r2SCAN gives ordered ZnS0.8Te0.2 (space group P3m1) an electron effective mass m* of 0.19 m0.
GLLB-SC gives InAl3As4 (space group Pm) an electron effective mass m* of 0.32 m0.
HLE17 gives ordered Sr0.5Ca0.5I0.75Br1.25 (space group Cm) an electron effective mass m* of 1.36 m0.
HLE17 gives Cu2AgPSe4 (space group I-42m) an electron effective mass m* of 0.15 m0.
PBEsol gives ordered Cd2Si0.5Ge0.5O4 (space group F-43m) an electron effective mass m* of 0.21 m0.
PBEsol gives CrAlCl6 (space group R-3) an electron effective mass m* of 2.05 m0.
r2SCAN predicts that Cd2MgSeSTe (space group Cm) has an electron effective mass m* of 0.16 m0.
LDA gives Mo3S2SeTe3 (space group Cm) an electron effective mass m* of 0.59 m0.
HSE12s+SOC predicts that ZnHg3PbS5 (space group R3m) has an electron effective mass m* of 0.15 m0.
r2SCAN predicts that TiNa2K2Te4 (space group C222) (remark: doubtful) has an electron effective mass m* of 3.19 m0.
TM predicts that AlGaCaSe4 (space group Cmcm) has an electron effective mass m* of 0.46 m0.
LDA predicts that ScGa4N5 (space group I-4m2) has an electron effective mass m* of 0.23 m0.
PBEsol gives LiTaPtCd (space group F-43m) an electron effective mass m* of 1.96 m0.
HSE12s gives Cd7S2Se3Te2 (space group R3m) an electron effective mass m* of 0.13 m0.
PBEsol gives Pb7S2Se2Te3 (space group R-3m) an electron effective mass m* of 0.12 m0.
r2SCAN predicts that Ru3As10P2 (space group P-1) has an electron effective mass m* of 0.38 m0.
r2SCAN predicts that NaNCO (space group R3m) (7.5 GPa) has an electron effective mass m* of 0.60 m0.
r2SCAN predicts that Al5InAs3P3 (space group P3m1) has an electron effective mass m* of 0.33 m0.
r2SCAN gives ordered ZnS0.6Se0.2Te0.2 (space group R3m) an electron effective mass m* of 0.16 m0.
PBEsol predicts that SnMgN2 (space group I-42d) has an electron effective mass m* of 0.13 m0.
PBEsol gives ZnWN2 (space group P63/mmc) (remark: doubtful: the gap is so narrow that the bands may be inverted) an electron effective mass m* of 0.44 m0.
MS1 predicts that TiSi5C6 (space group R3) has an electron effective mass m* of 0.68 m0.
HSE06 gives MgCaSe2 (space group R3m) an electron effective mass m* of 0.70 m0.
LDA gives Al2CuLiO4 (space group R-3m) (1/1 superlattice) an electron effective mass m* of 0.54 m0.